Calculated properties

Q: What does r²SCAN give for the point defect Feᵢ in hafnon (HfO₄Si) (remark: this charge state isn't settled)?
A: The Q_Bader(Fe), q = +4 is 1.86 e and the Q_Bader(Fe), q = +3 is 1.78 e.